First-principles data

Calculations on As for Si in plane 4 (site 2, with 1 Ge and 3 Si as neighbours) at a contact of amorphous Ti0.50(Si,Ge)0.50 on Si0.5Ge0.5, sample 9 with HSE06 + SOC yield a segregation energy with respect to a bulk site of -0.298 eV and a change in n-type Schottky barrier height of -0.681 eV.

With r2SCAN (VASP, on a learned potential's structure, coarse mesh), we obtain for a (10-14) GB in Ru (configuration 2) with the Ru atom at the expanded site removed an average segregation energy per defect of -0.885 eV and a boundary energy γ of 3.07 J m-2.

With DFT-r2SCAN, we obtain for As for Si in the film (site 9, with 7 Ti and 1 Si as neighbours) at a contact of amorphous Ti0.62Si0.38 on Si, sample 1 a V_doped − V_undoped of 1.13 Å³, an energy remaining after the dopant is removed of 0.00033 eV and an absolute residual volume change after dopant removal of 0.16 Å³.

With OrbMol (a learned potential, on PBE0 structures), we obtain for H3Ge-OSiH3 bond activation by insertion of SiCl2 a binding energy (BE) of the intermediate complex of 53.96 kJ mol⁻¹, a barrier to insertion of -20.98 kJ mol⁻¹ and an energy of reaction of -228.69 kJ mol⁻¹.

With a tunnelling model on HSE06 + SOC, we obtain for S substituting for Si in the film (site 2, 5 Ti and 1 Si neighbors) of the amorphous Ti0.50Si0.50/Si contact (wide sample 8) a common logarithm of the specific contact resistance ρ_c in Ω·cm² of -8.93.

With HSE06 (VASP), we obtain for O adsorbed on the Al/Re/Al(111) sandwich structure a ΔE_ads(O, θ = 1/4 ML) of -4.22 eV, an adsorption energy of oxygen on increasing the coverage from 1/4 to 1/2 ML of -4.56 eV, an adsorption energy E_ads of the O added between 1/2 and 1 ML of -5.32 eV and a work-function change Δφ at 1/4 monolayer of 0.50 eV.

With PET-MAD (a learned potential), we obtain for a Σ9(114) grain boundary in Cu with S in hole 1 and its roomy atom taken out an average segregation energy per defect of -0.552 eV and an excess volume of 0.825 Å.

Calculations on a (10-11) GB in ruthenium decorated with O in void 3 and missing its tightly packed Ru atom with r2SCAN (our DFT code, on a learned potential's structure) yield a specific resistance AR of 0.9235 fΩ m².

Calculations on Al jump in a-SiO2 (model C, path O–Si⁴⁺–O, site 60, θ(Si–O–Si) = 131°, 129°) with PET-MAD (a learned potential) yield a net energy change on hopping of -1.21 eV and an activation barrier E_a for the diffusion jump of 1.53 eV.

With PET-MAD (a learned potential), we obtain for a Σ3 (111) twin boundary in tungsten with hydrogen replacing the host atom at the crowded site an average segregation energy per defect of -0.951 eV and an excess volume of 0.391 Å.

With HSE06 (CP2K, on a learned potential's structure), we obtain for phosphorus migrating across site 7 along the 129° Si³⁺-O-Si⁴⁺ bridge in +4.0%-strained thick rough Si(001)/SiO2 interface model E an E_form vs. the atom in crystalline Si of 2.35 eV and an activation barrier E_a for the diffusion jump of 1.72 eV.

Calculations on B for Si in plane 5 (site 2, with 4 Si as neighbours) at a contact of amorphous Ti0.50Si0.50 on Si, sample 5 with r2SCAN (VASP, relaxed) yield a segregation energy with respect to a bulk site of -0.49 eV, a change in n-type Schottky barrier height of 0.839 eV and a V_doped − V_undoped of -10.8 Å³.

Calculations on an oxygen adlayer on a Rh(111) slab at -2.5% strain with the second metal layer replaced by Ir with PET-MAD (a learned potential) yield a ΔE_ads(O, θ = 1/4 ML) of -2.72 eV, an adsorption energy of oxygen on increasing the coverage from 1/4 to 1/2 ML of -2.33 eV, an adsorption energy E_ads of the O added between 1/2 and 1 ML of -0.96 eV and a ν(O–surface) at 1/4 ML coverage of 522 cm^-1.

With BEEF-vdW (Quantum ESPRESSO), we obtain for O/Re(0001) at +1% strain a ΔE_ads(O, θ = 1/4 ML) of -3.64 eV, an adsorption energy of oxygen on increasing the coverage from 1/4 to 1/2 ML of -3.58 eV, a work-function change Δφ at 1/4 monolayer of 0.19 eV and a ν(O–surface) at 1/4 ML coverage of 509 cm^-1.

Calculations on O2 on the Os(0001) surface strained by -3% with 3/4 monolayer of preadsorbed oxygen with r2SCAN (VASP) yield an activation energy for O2 dissociation of 1.2 eV, an O2 dissociative chemisorption energy of -1.69 eV and a WF before O2 adsorption of 6.10 eV.

With OrbMol (a learned potential, on PBE0 structures), we obtain for the reaction in which B(CH3) inserts into the bond between ClH2Si and chlorine a binding energy (BE) of the intermediate complex of 4.75 kJ mol⁻¹ and an energy of reaction of -288.39 kJ mol⁻¹.

With r2SCAN (our DFT code, relaxing), we obtain for the second configuration of the Mo Σ7(123) GB with O segregated to interstitial site 3 an average segregation energy per defect of -3.11 eV, an excess volume of 0.406 Å and a specific resistance AR of 0.9528 fΩ m².

Calculations on H3Si-SiH2OH bond activation by insertion of AlF with CCSD(T) at the basis limit yield a barrier to insertion of 124.90 kJ mol⁻¹, an energy of reaction of -48.55 kJ mol⁻¹ and a triplet energy of the inserting species relative to its singlet of 321.59 kJ mol⁻¹.

Calculations on the B diffusion step along O-Si⁴⁺-O (site 14, θ(Si-O-Si) = 120°, 162°) in an amorphous SiO2 network with a V_O defect with PET-MAD (a learned potential) yield a net energy change on hopping of -1.45 eV and an activation barrier E_a for the diffusion jump of 1.55 eV.

With LDA (CP2K, unrelaxed, minimal basis), we obtain for the clean Cu Σ3(112) GB a specific resistance AR of 0.1032 fΩ m².

Calculations on Ga for Si in the film (site 1, with 6 Ti and 2 Si as neighbours) at a contact of amorphous Ti0.50Si0.50 on Si, sample 11 with r2SCAN (VASP, relaxed) yield a segregation energy with respect to a bulk site of -0.798 eV, a change in n-type Schottky barrier height of 0.0173 eV and a V_doped − V_undoped of 0.745 Å³.

With PET-MAD (a learned potential), we obtain for oxygen on a monolayer of Zn on Ir on Ru(0001) at +6% strain a ΔE_ads(O, θ = 1/4 ML) of -3.76 eV, an adsorption energy of oxygen on increasing the coverage from 1/4 to 1/2 ML of -3.30 eV, an adsorption energy E_ads of the O added between 1/2 and 1 ML of -1.36 eV and a ν(O–surface) at 1/4 ML coverage of 413 cm^-1.

With r2SCAN (VASP, relaxed), we obtain for Ga for Si in plane 3 (site 1, with 3 Ge and 1 Si as neighbours) at a contact of amorphous Ti0.50(Si,Ge)0.50 on Si0.5Ge0.5, wide sample 7 a segregation energy with respect to a bulk site of -0.197 eV, a change in n-type Schottky barrier height of 0.225 eV and a V_doped − V_undoped of 0.219 Å³.

Calculations on a (20-23) grain boundary in Ru with S in hole 1 with LDA (SIESTA, on a learned potential's structure, single-ζ) yield a specific resistance AR of 0.6495 fΩ m².